Compound & Symmetry & Case & Method & Remark & Result \\
\hline
Sr(OH)$_2$·H$_2$O & Pmc2$_1$, No. 26 & - & r2SCAN+rVV10 & - & mean phonon frequency (Sr) 138 cm-1; mean phonon frequency (O) 355 cm-1; mean phonon frequency (H) 1635 cm-1 \\
BaP$_4$Te$_2$ & Pnma, No. 62 & electrons as charge carriers & HSE06+SOC & - & Seebeck coefficient at 300 K (doping 1e+18 per cm³) -421 μV/K; Seebeck coefficient at 300 K (doping 1e+19 per cm³) -230 μV/K; Seebeck coefficient at 300 K (doping 1e+20 per cm³) -91 μV/K; Seebeck coefficient at 300 K (doping 1e+21 per cm³) -46 μV/K \\
alpha-cesium tetraiodocadmate & P2$_1$/m, No. 11 & - & r2SCAN and r2SCAN+rVV10 & - & electronic permittivity 3.27; ionic permittivity 4.92; refractive index 1.81; birefringence 0.023; reflectance below the gap 0.083; electronic polarisability 34.1 Å³ per formula unit \\
BCAO & R$\bar{3}$, No. 148 & at 600 K & r2SCAN+U & - & frequency below which heat is carried (50%) 55 cm-1; frequency below which heat is carried (90%) 237 cm-1 \\
C$_{12}$H$_{12}$Na$_2$O$_{14}$Rb$_2$ & P$\bar{1}$, No. 2 & - & r2SCAN and r2SCAN+rVV10 & has imaginary modes & electronic permittivity 2.35; refractive index 1.53; birefringence 0.068; reflectance below the gap 0.044; electronic polarisability 33.1 Å³ per formula unit; highest polar longitudinal frequency 3540 cm-1 \\
SnAg$_2$Te$_3$ & Cmc2$_1$, No. 36 & - & HSE06+SOC & - & undoped conductivity over relaxation time (c, 300 K) 0.00077 ×10¹⁸ per Ω m s; undoped conductivity over relaxation time (c, 600 K) 0.078 ×10¹⁸ per Ω m s; undoped conductivity over relaxation time (c, 900 K) 0.43 ×10¹⁸ per Ω m s \\
NbCuF$_6$ & Fm$\bar{3}$m, No. 225 & holes & r2SCAN+SOC & The undoped crystal's own electrons and holes change the coefficient by 10 μV/K or more up to 10¹⁹ per cm³ at 600 K and up to 10²⁰ at 900 K, and the second set's often at heavier doping and lower temperature too. Those values hang on the gap, and on giving electrons and holes the same relaxation time. r2SCAN usually makes a gap too narrow. HSE06 gives these bands a gap of 1.89 eV & Seebeck coefficient at 300 K (doping 1e+18 per cm³) 845 μV/K; Seebeck coefficient at 300 K (doping 1e+19 per cm³) 647 μV/K; Seebeck coefficient at 300 K (doping 1e+20 per cm³) 448 μV/K; Seebeck coefficient at 300 K (doping 1e+21 per cm³) 249 μV/K \\
Mo$_2$Nb$_3$Ta$_2$ & R$\bar{3}$m, No. 166 & - & PBEsol+SOC & - & highest phonon energy 29 meV \\
strontium orthotellurate & P2$_1$/c, No. 14 & - & DFT-r2SCAN & without LO-TO splitting & highest zone-center phonon 708 cm⁻¹ \\
ordered In$_{0.25}$Al$_{0.75}$Te & P6$_3$mc, No. 186 & at 300 K & r2SCAN+rVV10 & - & frequency below which heat is carried (50%) 54 cm-1; frequency below which heat is carried (90%) 85 cm-1 \\
Sr$_3$Se$_2$S & P$\bar{3}$m1, No. 164 & - & r2SCAN+rVV10 & - & mean phonon frequency (Sr) 119 cm-1; mean phonon frequency (Se) 126 cm-1; mean phonon frequency (S) 195 cm-1 \\
MnMg$_3$N$_4$ & Pmn2$_1$, No. 31 & at 600 K & DFT-r2SCAN & - & median free path (heat carriers) 31 nm; median speed (heat carriers) 4.0 km/s; median lifetime (heat carriers) 6.9 ps \\